Compound, Space group, System, Method, Remark, Result
V5O12, P1, -, WC, -, highest spin magnetic moment among all atomic sites 0.756 Bohr magnetons
Ti3Al7, C2/m, "(110) surface, 7.5 Å film", HSE06, -, computed electronic band gap 0.00 eV
hexagonal Na3Ba3AsSb2, No. 189, -, revTPSS, -, conduction-band effective mass 0.22 mₑ
M'-YTaO4, P2/c, "Ca substituting for Ta, 1 in 4", SevenNet-l3i5 (machine-learned potential), -, substitution energy E_sub 7.69 eV
rhombohedral intermetallic Nb2W3Mo2, No. 166, "neutral vacant tungsten site (next to 6 Mo and 2 W), simulation box of 28 atoms", rev-vdW-DF2, -, electronic density of states near the Fermi level (within about 0.4 eV) 0.638 states/eV per atom
hexagonal Co3N (cobalt nitride), No. 182, "carbon on the nitrogen site, 1/6 substitution", PBEsol, -, substitution energy E_sub 0.39 eV
trigonal CrCdO6I, No. 149, "(11-20) facet, slab thickness = 10.2 Å", r2SCAN, not the ground state, CBM depth below vacuum 5.15 eV
monoclinic Y2Sc5N7 (yttrium scandium nitride), No. 12, "(001) facet, slab thickness = 14.3 Å", HISS+SOC, -, CBM depth below vacuum 2.97 eV
hexagonal TiCoSi (titanium cobalt silicide), No. 189, "iron on the cobalt site, 1/9 substitution", r2SCAN, -, substitution energy E_sub 0.52 eV
tetragonal intermetallic YSc2Ir3, No. 123, "(110) facet, slab thickness = 4.6 Å", r2SCAN, -, surface energy 1.63 J/m^2
monoclinic Hf4ZrS8Te2, No. 12, "2D sheet, 1 layer thick", rVV10, -, cleavage energy 0.30 J/m^2
monoclinic Nb6CP2, No. 12, "tantalum on the niobium site (14-fold site), 1/18 substitution", r2SCAN, -, substitution energy E_sub 0.08 eV